Calculated properties

amorphous Al2O3 with 7.2 F per nm², surface Al atom (bonded to 2 F and 3 O; 1.6 Å below the adsorbate-free surface's top heavy atom; one of 2 alike) beside reacted BCl3 (split into BCl2 (on O) and Cl (on Al)), coverage 0.90 per nm² by PBEsol ΔSCF on r2SCAN+rVV10 geometries (remark: its lab check passed, but had no case like this; one small patch, and a learned potential made the glass; the surface is metastable, as it has a lower form; its calibration, in a metal, may not carry over; other products may be lower) => Al 2p3/2 XPS peak position on a binding-energy scale zeroed at the adsorbate-free surface's vacuum level and calibrated with one measured line 81.64 eV
NiAl(110) (clean surface), surface Al atom (bonded to 6 Ni and 2 Al, and to O of the adsorbate; 0.2 Å above the adsorbate-free surface's top heavy atom) beside intact adsorbed MeOH, adsorbed at an areal density of 1.08/nm² by RPBE ΔSCF on r2SCAN+rVV10 geometries (remark: its lab check passed, but had no case like this; its calibration, in a metal, may not carry over) => Al 2p3/2 BE (vs. E_F, one-point calibration to experiment) 72.88 eV
RuAl(110) (clean surface), surface Al atom (bonded to 6 Ru and 2 Al, and to O of the adsorbate; 0.1 Å above the adsorbate-free surface's top heavy atom) beside intact adsorbed Ti(OMe)4, adsorbed at an areal density of 1.00/nm² by r2SCAN ΔSCF on r2SCAN+rVV10 geometries (remark: its lab check passed, but had no case like this; its calibration, in a metal, may not carry over) => Al 2p3/2 BE (vs. E_F, one-point calibration to experiment) 72.25 eV